Simulation summary

GaAlBi2 [I-42d], (101) surface | r2SCAN+rVV10 | surface energy 0.63 J/m²